Within BEEF-vdW + harmonic transition-state theory on rescaled rev-vdW-DF2 geometries and vibrations, B out-diffusion at the Ni-terminated (100) face of δ-Ni2Si (b < a < c setting, B coverage 1.9 nm⁻², lowest-energy site ≤ 2.15 Å deep → lowest-energy surface site) (remark: not checked against measurements) is found to have a decimal logarithm of the rate constant k in reciprocal seconds at 200 °C of -0.5, a decimal logarithm of the rate constant k in reciprocal seconds at 300 °C of 1.8 and a decimal logarithm of the rate constant k in reciprocal seconds at 400 °C of 3.4.
Within rev-vdW-DF2 + harmonic transition-state theory, penetration of atomic nitrogen into the aluminum-terminated (110) surface of Al3Ti (N areal density 1.4 nm⁻², initial state: most stable surface site, final state: most stable subsurface site no deeper than 2.15 Å) (remark: not checked against measurements) is found to have a decimal logarithm of the rate constant k in reciprocal seconds at 200 °C of 3.4, a decimal logarithm of the rate constant k in reciprocal seconds at 300 °C of 5.1 and a decimal logarithm of the rate constant k in reciprocal seconds at 400 °C of 6.3.
Within r2SCAN+rVV10 + harmonic transition-state theory on rescaled rev-vdW-DF2 geometries and vibrations, O migration toward the Si/Ti-terminated (0001) face of Ti5Si3 from just beneath it (initial state: most stable subsurface site down to 2.15 Å, final state: most stable surface site, 2.1 O atoms nm⁻²) (remark: not checked against measurements; the slab may have a lower magnetic state) is found to have a decimal logarithm of the rate constant k in reciprocal seconds at 200 °C of -4.3, a decimal logarithm of the rate constant k in reciprocal seconds at 300 °C of -1.3 and a decimal logarithm of the rate constant k in reciprocal seconds at 400 °C of 0.8.